Simulation summary

orthorhombic WPt₂ (001) surface in Cmcm, 6.8 Å film
functional: MVS
work function: 5.16 eV

orthorhombic Y₆Zn₅Al (010) surface in Cmmm, 22.5 Å film
functional: DFT (PBEsol)
work function: 3.55 eV

GdHg, (110) surface slab, about 13 Å thick, with Lu for the outermost Gd
functional: hybrid DFT (HSE06)
work function: 3.76 eV

Ti2CrZn in P4/mmm, (110) surface, 4.3 Å film
functional: TM
work function: 4.26 eV